Computed values

MgGeO2 (space group P4mm) / vdW-DF-cx / directionally averaged hole effective mass (harmonic mean) 1.109 mₑ
rhombohedral Rb2ZnSeSO6 (space group R-3m, #166) / GGA-PBE (remark: doubtful) / directionally averaged hole effective mass (harmonic mean) 7.670 mₑ
trigonal GeBi3SbS7 (space group P3m1, #156) / rVV10 / directionally averaged hole effective mass (harmonic mean) 0.384 mₑ
orthorhombic K3RbSeTe4 (space group Imm2, #44) / GGA-PBE (remark: doubtful) / directionally averaged hole effective mass (harmonic mean) 2.066 mₑ
CdSnO2 (space group Imma) / DFT-LDA / directionally averaged hole effective mass (harmonic mean) 0.443 mₑ
tetragonal ScSi2TaO8 (space group I-4m2, #119), +2% uniaxial deformation along [001] / GGA-PBE / directionally averaged hole effective mass (harmonic mean) 2.368 mₑ / strain energy per atom 4.863 meV atom⁻¹ / applied uniaxial stress (σ > 0 for tension) 7.084 GPa
orthorhombic In2VPO8 (space group Amm2, #38), biaxially strained by +2.4% in the (001) plane / MS2 / directionally averaged hole effective mass (harmonic mean) 1.599 mₑ
monoclinic ordered In0.4Ga0.6N (space group C2, #5) / PBE+D3 / directionally averaged hole effective mass (harmonic mean) 0.188 mₑ
trigonal K2ZrWCl6 (space group P-3m1, #164) / GGA-PBE / directionally averaged hole effective mass (harmonic mean) 0.288 mₑ
monoclinic ordered Ge0.25Si0.75O2 (space group C2, #5), biaxially strained by -1% in the (001) plane / rev-vdW-DF2 / directionally averaged hole effective mass (harmonic mean) 2.284 mₑ
hexagonal TiSiC2 (space group P6_3mc, #186) / WC (remark: doubtful) / directionally averaged hole effective mass (harmonic mean) 1.574 mₑ
orthorhombic Ga2AlSb3 (space group Imm2, #44) / rSCAN / directionally averaged hole effective mass (harmonic mean) 0.106 mₑ